First-principles data

the gas-phase dissociative electron attachment e⁻ + SiBr(NMe2) → SiBr + NMe2⁻ | CCSD(T)//ωB97X-D3(BJ) (remark: not checked against measurements) | thermochemical threshold energy at 0 K: 3.53 eV
OH⁻ + InCl2 fragmentation channel in DEA to gaseous InCl2(OH) | PBE0-D3(BJ)//ωB97X-D3(BJ) (remark: not checked against measurements) | thermochemical threshold energy at 0 K: 1.73 eV
gas-phase dissociative ionization e⁻ + SiH(OMe)3 → SiH(OMe)2⁺ + OCH3 + 2 e⁻ | B2GP-PLYP-D3(BJ)//ωB97X-D3(BJ) (remark: not checked against measurements) | thermochemical threshold energy at 0 K: 11.45 eV
the gas-phase dissociative ionization e⁻ + Mo(CO)4(CNMe) → Mo(CO)3(CNMe) + CO⁺ + 2 e⁻, CNMe: methyl isocyanide | r²SCAN-D4//ωB97X-D3(BJ) (remark: not checked against measurements) | thermochemical threshold energy at 0 K: 15.56 eV
loss of Cl⁻ from GaCl2(NH2) on gas-phase electron attachment to leave neutral GaCl(NH2) | B2GP-PLYP-D3(BJ)//ωB97X-D3(BJ) (remark: not checked against measurements) | thermochemical threshold energy at 0 K: 0.81 eV
the gas-phase dissociative electron attachment e⁻ + TeOCl → TeCl + O⁻ | PBE0-D3(BJ)//ωB97X-D3(BJ) (remark: not checked against measurements) | thermochemical threshold energy at 0 K: 2.20 eV
gas-phase dissociative ionization e⁻ + 4-ClC6H4NH2 → C6H5ClN (SMILES [NH]c1ccc(Cl)cc1) + H⁺ + 2 e⁻, parent molecule: 4-chloroaniline | ωB97M-V//ωB97X-D3(BJ) | thermochemical threshold energy at 0 K: 17.32 eV
reaction RuI3(g) + e⁻ → RuI2⁻(g) + I(g) | ωB97M-V//ωB97X-D3(BJ) (remark: not checked against measurements; unsure, as CCSD(T) disagrees) | thermochemical threshold energy at 0 K: -1.80 eV